DFT results

## Na2CrTi3(PO4)6 (P1)
r2SCAN+U results
volume per atom: 12.6 Å³/atom

## Cu3SrSb2 (C2/m)
DFT-r2SCAN results
ε2 at 3 eV excluding the intraband (Drude) term: 15
ε2 at 5 eV excluding the intraband (Drude) term: 7.1

## CaLa2Rh4Sn3 (P-4m2)
DFT-r2SCAN results
5s orbital population per Sn atom (occupied states): 1.4
occupied Sn 5s band centre relative to EF: -7.92 eV
5p orbital population per Sn atom (occupied states): 2.8
occupied Sn 5p band centre relative to EF: -2.88 eV

## Sr2CuZn7 (P-4m2)
DFT-r2SCAN results
hyperbolic bandwidth: 0.00 eV
mean imaginary dielectric constant ε₂ due to interband transitions at wavelengths of 800 to 2500 nm: 37